Q: What does DD-r²SCAN give for a pair made of Ga on the As site and an As vacancy defect (Ga_As–Vac_As) in zinc-blende GaAs (F-43m, #216) (net spin 0 μB at charge +1 and 1 μB at charge 0, in a metastable form at charge 0) (remark: such values missed their lab check)?
A: The emission width at 0 K (hole capture at charge 0) is 0.09 eV.

Task: estimate the r²SCAN result for a pair made of a Ti substitutional on Hf and an O vacancy defect (Ti_Hf–Vac_O) in monoclinic HfO2 (on the O site with 3 Hf neighbours at a mean 2.08 Å, net spin 0 μB at charge +2 and 1 μB at charge +1) (remark: the host also self-traps holes; such values missed their lab check).
Answer: emission width at 0 K (hole capture at charge +1) 0.51 eV

Q: What does DD-r²SCAN give for a pair made of a Sn substitutional on Ga and an O vacancy defect (Sn_Ga–Vac_O) in monoclinic Ga2O3 (on the Ga site with 6 O neighbours at a mean 2.00 Å and the O site with 4 Ga neighbours at a mean 2.01 Å, net spin 1 μB at charge +2 and 0 μB at charge +1, in a metastable form at charge +2 and +1) (remark: one charge is never the lowest (negative U); the pair isn't bound at some charges; the host also self-traps holes; such values missed their lab check)?
A: The emission width at 0 K (hole capture at charge +1) is 0.51 eV.

Q: What does HISS give for an Au substitutional on Hf (Au_Hf) in ZrHfO4 (Pc, #7) (net spin 1 μB at charge 0 and 0 μB at charge -1) (remark: the host also self-traps holes; such values missed their lab check)?
A: The emission width at 0 K (hole capture at charge -1) is 0.50 eV.

Q: What does HSE give for the nitrogen–vacancy centre (N_C–Vac_C) in diamond (C) (net spin 1 μB at charge 0 and 2 μB at charge -1) (remark: may be a broken-symmetry spin state; such values missed their lab check)?
A: The emission width at 0 K (electron capture at charge 0) is 0.20 eV and the emission width at 0 K (hole capture at charge -1) is 0.23 eV.

Task: estimate the DD-r²SCAN result for a vanadium substitutional on La in A-La2O3 (net spin 0 μB at charge +2 and 1 μB at charge +1) (remark: such values missed their lab check).
Answer: emission width at 0 K (electron capture at charge +2) 0.55 eV

Task: estimate the r²SCAN result for a pair made of a Ge substitutional on Si and a P substitutional on Si (Ge_Si–P_Si) in beta-Si3N4 (net spin 0 μB at charge +1 and 1 μB at charge 0) (remark: one charge is never the lowest (negative U); such values missed their lab check).
Answer: emission width at 0 K (hole capture at charge 0) 0.67 eV

Q: What does HISS give for C on N's site next to a vacancy of Al in wurtzite AlN (P63mc) (net spin 1 μB at charge +3 and 0 μB at charge +2) (remark: it has rearranged away from the named sites; the same atoms are lower as another defect; an unsure charge correction; such values missed their lab check)?
A: The emission width at 0 K (electron capture at charge +3) is 0.62 eV.

Q: What does HSE give for a Ga vacancy defect (Vac_Ga) in cubic GaP (net spin 2 μB at charge -1 and 1 μB at charge -2) (remark: such values missed their lab check)?
A: The emission width at 0 K (hole capture at charge -2) is 0.12 eV.

Q: What does DD-r²SCAN give for interstitial Pt in alpha-Al2O3 (R-3c) (net spin 1 μB at charge -1 and 0 μB at charge -2, in a metastable form at charge -2) (remark: one charge is never the lowest (negative U); such values missed their lab check)?
A: The emission width at 0 K (electron capture at charge -1) is 0.56 eV and the emission width at 0 K (hole capture at charge -2) is 0.59 eV.

Task: estimate the DD-r²SCAN result for a Cr substitutional on Zn (Cr_Zn) in cubic ZnS (net spin 4 μB at charge 0 and 5 μB at charge -1) (remark: such values missed their lab check).
Answer: emission width at 0 K (electron capture at charge 0) 0.20 eV

Q: What does HISS give for a pair made of a S substitutional on C and a Si vacancy defect (S_C–Vac_Si) in 4H-SiC (on the hexagonal site of C and the quasi-cubic site of Si, net spin 1 μB at charge -1 and 0 μB at charge -2) (remark: such values missed their lab check)?
A: The emission width at 0 K (electron capture at charge -1) is 0.45 eV and the emission width at 0 K (hole capture at charge -2) is 0.45 eV.

Q: What does r²SCAN give for a pair made of a substitutional Pt impurity and the C interstitial (Pt_Si–C_i) in Si-I (net spin 0 μB at charge 0 and 1 μB at charge -1, in a metastable form at charge -1) (remark: the same atoms are lower as another defect; the spin is unsure; such values missed their lab check)?
A: The emission width at 0 K (electron capture at charge 0) is 0.08 eV and the emission width at 0 K (hole capture at charge -1) is 0.07 eV.

Q: What does DD-r²SCAN give for a Co substitutional on Ge (Co_Ge) in tetragonal GeO2 (net spin 1 μB at charge 0 and 0 μB at charge -1) (remark: a lower electronic state was found; such values missed their lab check)?
A: The emission width at 0 K (electron capture at charge 0) is 0.57 eV and the emission width at 0 K (hole capture at charge -1) is 0.55 eV.

Q: What does r²SCAN give for a germanium divacancy (Vac_Ge–Vac_Ge) in zinc-blende SiGe (an ordered alloy, net spin 1 μB at charge -1 and 0 μB at charge -2) (remark: the same atoms are lower as another defect; such values missed their lab check)?
A: The emission width at 0 K (hole capture at charge -2) is 0.06 eV.

Q: What does r²SCAN give for a pair made of an In substitutional on Ga and the N self-interstitial (In_Ga–N_i) in wurtzite GaN (net spin 1 μB at charge 0 and 0 μB at charge -1) (remark: the pair isn't bound at some charges; such values missed their lab check)?
A: The emission width at 0 K (hole capture at charge -1) is 0.42 eV.